We ran PBEsol on randomly distributed H interstitials in Al3Sc (space group Pm-3m) (5.8 for every 100 lattice sites, starting position chosen with an ML potential) (remark: the interstitials may not be on their most stable site) and found that its crystal density is 3.06 g/cm³ and its volume dilatation referred to a perfect lattice of as many sites (uncertain by no less than 0.5 percentage points) is 1.1 %.

We ran ωB97M-V/C-PCM//B3LYP-D4 with no outer waters and a literature proton hydration energy on the ionization of [Ta(HPO4)(OH)3(H2O)2] in water to its conjugate base [Ta(HPO4)(OH)4(H2O)]⁻ and H⁺ (ligand, in any protonation state: phosphate) (remark: the same calculation in ωB97M-V/SMD missed its lab check) and found that its pK_a at 25 °C is -2.4.

When a bilayer of WSSe (Se-W-S from the bottom) on MoSSe (S-Mo-Se from the bottom) in AbA CaC stacking (sites lettered from the bottom, anions in capitals, strained to a common lattice) is calculated with LDA (remark: not checked against measurements), the energy difference ΔE with respect to the AbA BcB stacking order is -1.27 meV per unit cell, the interlayer distance between facing atomic planes is 3.117 angstrom, the potential step (top vacuum minus bottom vacuum) is 110.6 mV, the rigid-layer shear (C) mode frequency is 19.0 cm⁻¹ and the interlayer breathing mode frequency in the rigid-layer approximation is 29.3 cm⁻¹.

When B on C's site next to interstitial C in 4H-SiC (space group P63mc) (4H polytype, charge 0, spin 1/2, on the quasi-cubic site of C, about Cs symmetry, nucleus: C with 1 B at 1.39 Å and 2 Si at 1.77 Å, with the most spin) is calculated with HSE06 (remark: this charge is never the stable one), the A(¹³C) principal value (smallest in magnitude) is 16.9 MHz, the middle principal component of the carbon-13 HFC tensor (ordered by magnitude) is 17.7 MHz, the largest-magnitude principal component of the carbon-13 HFC tensor is 152 MHz and the core-polarization contribution to the ¹³C isotropic hyperfine coupling constant is -51.7 MHz.

We ran r2SCAN on a Ga atom (bonded to 4 O; 2.68 Å from the defect) at an O vacancy holding one H (charge +1; as H on metal; the missing O was bonded to 1 In, 1 Ga and 2 Zn; nearest metals In at 2.0 Å, Zn at 2.3 Å, Zn at 2.4 Å, Ga at 2.7 Å and Zn at 3.5 Å) in a-InGaZnO (In:Ga:Zn = 1:1:2) (remark: such values missed their lab check; a learned potential made the glass; includes a lasting rearrangement of the glass) and found that its C_Q (e²qQ/h) of ⁷¹Ga is 24.8 MHz and its EFG asymmetry parameter η is 0.46.

When the elementary step COOH* → CO2* + H* on O-covered Ru(0001) with 11.8 preadsorbed O atoms per nm² (1.02 nm² surface supercell) is calculated with rev-vdW-DF2 (remark: not checked against measurements), the ΔE of reaction with adsorbates at infinite separation is -0.19 eV.

When the initial uptake of MoO2Cl2 after the inhibitor butyltrihydroxysilane (100 Pa; a layer with a one-molecule gap in each cell wherever it stays) on pristine TiN(100) against an amorphous Al2O3 surface carrying 7.2 OH groups per nm² (under 10 Pa of precursor) is calculated with transition-state theory on rev-vdW-DF2//r2SCAN+rVV10 (no better than guessing on published processes) (remark: this method missed its lab check on sticking probabilities; first steps on ideal surfaces, not a film's selectivity; one patch of a glass that a learned potential made; the limits are for a further step that takes 1 s or no time; the slab has a lower form; this approach missed its lab check on selectivity; uptake on Al2O3 may be too high; uptake on TiN(100) is rough), the lower bound on log₁₀(r_TiN(100)/r_Al2O3) at 250 °C is -8.1 and the upper bound of the log10 uptake-rate ratio of TiN(100) to Al2O3 at 250 °C is -5.1.

We ran r2SCAN+rVV10//rev-vdW-DF2 on SiCl2(ads) on (Co,Si)-terminated CoSi(100) with O preadsorbed at 10.2 nm⁻² (1.17 nm² surface supercell) (remark: the same calculation in rev-vdW-DF2 missed its lab check on clean surfaces; the surface itself rearranges; the energy of spin polarization is rev-vdW-DF2's; the layer rearranges into a lower form than its reference; the layer has a lower arrangement that the search missed; may include a further rebuilding of the surface; the slab's lower magnetic state isn't used) and found that its energy of adsorption (negative = exothermic) is -2.70 eV and its change in adsorbate binding energy from the clean surface (positive = weakened, negative = strengthened) is 0.19 eV.

We ran r2SCAN+rVV10 on brookite-type TiO2 with 1 Be on the Ti sublattice and 1 vacancy on the O sublattice per 8 formula units (energetically preferred among sampled configurations, mechanically free, P1 structure) (remark: not checked against measurements; the brookite cell is partly reconstructed; the brookite cell's phonons weren't tested) and found that its shortest lattice parameter is 5.063 angstrom, its second-longest unit-cell edge is 5.448 angstrom, its length of the longest unit-cell vector is 9.175 angstrom, its V_f.u. is 31.63 Å^3 and its maximum atomic displacement from ideal positions is 1.27 angstrom.

When [Ni(C2H4N4)(H2O)5]²⁺ in aqueous solution (octahedral, triplet, ligand bound by 1 ring N, protonated at ring N; ligand, in any protonation state: 3-amino-1,2,4-triazole) is calculated with B3LYP-D4/C-PCM with no outer waters, the bond distance between the nickel centre and the N donor in the ligand ring is 2.046 angstrom, the shortest Ni–O(aqua) bond length is 2.100 angstrom and the longest Ni–O(aqua) distance is 2.114 angstrom.

When interstitial W in HfZrO4 (space group P-1) (an ordered alloy) is calculated with DD-RSH-CAM, the distance between W and its nearest neighbor O in the 0 charge state is 2.10 angstrom.

When the etch step (*Si)2(*SiF)Si• + CH3Cl(g) → (*Si)2(*SiF)SiCl + CH3(g) (the dangling bond taking Cl from CH3Cl) on F/Si(100)-(2×1) with F-Si-Si-F dimers (1.18 nm² supercell) is calculated with r2SCAN+rVV10 (remark: its k-points omit Γ, so the gap may be too wide), the vacuum-aligned HOMO level of the starting slab is -6.46 eV, the slab LUMO energy vs. vacuum before the reaction step is -5.38 eV and the highest occupied energy level of the slab relative to vacuum after the reaction step and removal of any gaseous product is -6.68 eV.

When Mo(PF3)5* → Mo(PF3)4* + PF3* on Si-terminated Mo3Si(110) is calculated with harmonic transition-state theory on rev-vdW-DF2 (remark: this method missed its lab check on barriers; a ligand is bound by another atom than usual), the log10(k_1/s⁻¹), forward step, T = 200 °C is 12.2, the log10(k_1/s⁻¹), forward step, T = 300 °C is 12.3 and the log10(k_1/s⁻¹), forward step, T = 400 °C is 12.3.

We ran a collision-limit estimate on CCSD(T)//PBE0-D3(BJ) on the gas-phase reaction Mg(Me-amd)2 → Mg(Me-amd) + Me-amd (Me-amd: N,N'-dimethylacetamidinato) (remark: not checked against measurements; the program warned about an electronic state) and found that its upper-limit estimate of log10(k_∞ / s⁻¹) at T = 200 °C is -30.0, its upper-limit estimate of log10(k_∞ / s⁻¹) at T = 300 °C is -21.2 and its upper-limit estimate of log10(k_∞ / s⁻¹) at T = 400 °C is -15.1.

When the isolated neutral N–Ag diatomic system (lowest electronic state found, relative to the separated-atom limit) is calculated with scalar-relativistic Hartree-Fock (remark: not checked against measurements), the pair potential V(r) at r = 1 Å is 47.20 eV, the pair potential V(r) at r = 1.1 Å is 30.46 eV, the pair potential V(r) at r = 1.2 Å is 20.02 eV, the pair potential V(r) at r = 1.3 Å is 13.34 eV, the pair potential V(r) at r = 1.4 Å is 8.868 eV and the pair potential V(r) at r = 1.5 Å is 5.840 eV.

We ran B2GP-PLYP-D3(BJ)//ωB97X-D3(BJ) on the gas-phase dissociative electron attachment e⁻ + C2F3Cl → CFClCF + F⁻ (parent molecule: chlorotrifluoroethylene) (remark: not checked against measurements) and found that its reaction threshold energy from thermochemistry at 0 K is 2.02 eV.